| Compound | Symmetry | Case | Functional | Remark | Result |
|---|---|---|---|---|---|
| SiO2(101) (α-cristobalite, 4.9 single silanols/nm²) | - | reaction O-BH2* + NH3 → O-BH(NH2)* + H2 (co-reactant's ligand exchange; following O-H* + BH3 → O-BH2* + H2; the grafted B is bonded to one O of the surface), 1.63 nm² cell | HSE06-D3(BJ)//r²SCAN+rVV10 with a ωB97M-V cluster correction | not checked against measurements | adsorption energy before reaction (negative if bound) -1.30 eV; reaction energy (from the separated reactants to the separated products) -1.29 eV; reaction energy (from the separated reactants to the adsorbed products, before desorption) -1.33 eV; desorption energy of the gaseous product 0.04 eV |
| magnesium zinc selenide (MgZnSe2) | P-4m2, #115 | Bi-on-Zn substitution, an ordered alloy | r²SCAN+rVV10 | this charge state isn't settled | Bader charge of the Bi atom (defect charge +2) 1.12 e |